First-principles data

Crystal; Symmetry; Case; Theory; net magnetic moment μ [μB per atom]
Fe3Ni8; C2/m, monoclinic; -; r2SCAN meta-GGA; 1.3
Sc2NiAs; -; (010)-oriented film, ca. 9 Å thick, in the ordered crystal's own setting, outermost Ni sites occupied by Pt; DFT (PBEsol); 0.1